We ran DFT-r2SCAN on ordered Hg0.5Cd0.25Zn0.25S in I-42m, tetragonal and found that its rms displacement at 298 K (Hg, c) is 0.162 Å, its rms displacement at 298 K (Hg, perpendicular to c) is 0.167 Å, its rms displacement at 298 K (Cd, c) is 0.137 Å, its rms displacement at 298 K (Cd, perpendicular to c) is 0.134 Å, its rms displacement at 298 K (Zn, c) is 0.119 Å and its rms displacement at 298 K (Zn, perpendicular to c) is 0.122 Å.

When monoclinic SiP2O7 in P2_1/c, monoclinic is calculated with DFT-r2SCAN, the strongest infrared line is 1161 cm-1, the strongest infrared line's intensity is 878 km/mol, the total infrared intensity is 9404 km/mol and the highest polar longitudinal frequency is 1330 cm-1.

We ran r2SCAN+U on KV(SO4)2 in R-3, rhombohedral (at 600 K) and found that its median speed (heat carriers along the best direction) is 2.3 km/s and its median lifetime (heat carriers along the best direction) is 0.70 ps.

We ran r2SCAN+rVV10 on Ba2MgBiAs in Cmc2_1, orthorhombic (at 600 K) and found that its median speed (heat carriers along the worst direction) is 1.2 km/s and its median lifetime (heat carriers along the worst direction) is 13 ps.

When BaCoOS in Cmcm, orthorhombic (at 300 K) is calculated with DFT-r2SCAN, the lattice thermal conductivity (a) is 3.5 W/(m K), the lattice thermal conductivity (b) is 2.9 W/(m K) and the lattice thermal conductivity (c) is 4.3 W/(m K).

When Sr2OSe in P4/nmm, tetragonal is calculated with DFT-HSE06, the electronic permittivity is 4.23, the refractive index is 2.06, the birefringence is 0.055, the reflectance below the gap is 0.119 and the electronic polarisability is 12.1 Å³ per formula unit.

When CsBiMo2O8 in P-3 is calculated with DFT-r2SCAN, the mean on site force constant (Cs) is 25 N/m, the mean on site force constant (Bi) is 166 N/m, the mean on site force constant (Mo) is 976 N/m and the mean on site force constant (O) is 235 N/m.

When SnS2 in R-3m (at 300 K) is calculated with r2SCAN+rVV10, the median speed (heat carriers along the best direction) is 2.7 km/s and the median lifetime (heat carriers along the best direction) is 15 ps.

We ran r2SCAN+rVV10 on Rb2S2 in P-62m, hexagonal (at 300 K) and found that its lattice thermal conductivity is 1.1 W/(m K), its isotopically pure lattice thermal conductivity is 1.1 W/(m K), its lattice thermal conductivity in 100 nm grains is 0.90 W/(m K), its lattice thermal diffusivity is 0.97 mm²/s, its isochoric heat capacity is 1.16 MJ/(m³ K) and its heat capacity weighted anharmonic linewidth percent of frequency is 7.4.

When electrons in the conduction band of CsHSeO4 in P2_1/c, monoclinic is calculated with HSE06+SOC, the highest power factor over relaxation time (300 K) is 3.0 ×10¹⁰ W/(m K² s), the highest power factor over relaxation time (600 K) is 8.1 ×10¹⁰ W/(m K² s) and the highest power factor over relaxation time (900 K) is 14 ×10¹⁰ W/(m K² s).

When MgGa2Se2S2 in R-3m, rhombohedral (at 600 K) is calculated with r2SCAN+rVV10, the median free path (heat carriers) is 33 nm, the median speed (heat carriers) is 2.4 km/s and the median lifetime (heat carriers) is 13 ps.

When electrons in the conduction band of scheelite-type LiBiF4 is calculated with HSE06+SOC, the Seebeck coefficient at 600 K (doping 1e+18 per cm³) is -808 μV/K, the Seebeck coefficient at 600 K (doping 1e+19 per cm³) is -610 μV/K, the Seebeck coefficient at 600 K (doping 1e+20 per cm³) is -412 μV/K and the Seebeck coefficient at 600 K (doping 1e+21 per cm³) is -211 μV/K.